Computed values

r2SCAN+D3(BJ) run on In6Se5S, 2D sheet, uniaxial ε = +2% along the shortest lattice translation finished: CBM effective mass = 0.20 m0
optB86b-vdW run on Sc2AlN3 in P-3m1 finished: shear modulus (VRH average) = 155.1 GPa, E_VRH = 377.0 GPa, c11 = 442.4 GPa, c12 = 122.7 GPa, c13 = 94.86 GPa